[r2SCANh] ordered In0.25Al0.75Sb0.5As0.5 (R3m, rhombohedral), -2.25% isotropic strain within the (0001) plane: theoretical smallest direct gap = 0.594 eV
[rev-vdW-DF2] At2Ca (P-3m1, trigonal), (0001) biaxial strain, ε∥ = +3%, ε⊥ = 0: theoretical smallest direct gap = 2.737 eV
[DSH] 9R-BaGeO3 (R-3m, rhombohedral): theoretical smallest direct gap = 5.441 eV
[DD-RSH-CAM] Cl2O2Pb2Zn (C2/m, monoclinic), +3% isotropic strain within the (001) plane: theoretical smallest direct gap = 4.172 eV
[HSE06 hybrid DFT] InBPSb (P3m1): theoretical smallest direct gap = 1.179 eV, hole mass (harmonic mean over directions) = 0.215 m_e
[TASK] FK3O4Te (P-43m, cubic): theoretical smallest direct gap = 4.797 eV
[GW (G0W0@r2SCAN)] Al6As7B (R3m, rhombohedral): theoretical smallest direct gap = 1.247 eV
[HSE06@PBE] AlBN2 (Pca21, orthorhombic), -3% isotropic strain within the (001) plane: theoretical smallest direct gap = 6.445 eV